When the initial uptake of B2H6 with no inhibitor on bare Si(100), with buckled dimers (p(2×2)) versus amorphous Si2N2O with 1.7 NH2, 3.4 OH and 3.4 NH per nm² (precursor at 10 Pa) is calculated with transition-state theory on r2SCAN+rVV10 (no better than guessing on published processes) (remark: this method missed its lab check on sticking probabilities; first steps on ideal surfaces, not a film's selectivity; one patch of a glass that a learned potential made; the limits are for a further step that takes 1 s or no time; the slab has a lower form; this approach missed its lab check on selectivity; uptake on Si2N2O may be too low; uptake on bare Si may be too low), the lower limit of log10 of the uptake rate on bare Si over that on Si2N2O (500 °C) is 3.1, the lower limit of log10 of the uptake rate on bare Si over that on Si2N2O (600 °C) is 1.3, the upper limit of log10 of the uptake rate on bare Si over that on Si2N2O (500 °C) is 5.2 and the upper limit of log10 of the uptake rate on bare Si over that on Si2N2O (600 °C) is 4.6.